Computed values

AgBiSeTe in #160 (temperature: 300, bands: hse06, doping: 20) was studied in Boltzmann transport with scattering in proportion to the density of states (r2SCAN's bands fitted to HSE06's, with spin-orbit coupling), where its thermoelectric power for 10²⁰ electrons/cm³ at 300 K assuming a relaxation time inversely proportional to the density of states equals -25 μV/K and its thermopower at p = 10²⁰ cm⁻³ and T = 300 K with a scattering rate proportional to the density of states equals 105 μV/K.
Within Boltzmann transport with scattering in proportion to the density of states (r2SCAN's bands fitted to HSE06's, with spin-orbit coupling), LaLi2Mg2Sb4Sc in #164 (temperature: 300, bands: hse06, doping: 20) is found to have a thermoelectric power for 10²⁰ electrons/cm³ at 300 K assuming a relaxation time inversely proportional to the density of states of -89 μV/K and a thermopower at p = 10²⁰ cm⁻³ and T = 300 K with a scattering rate proportional to the density of states of 20 μV/K.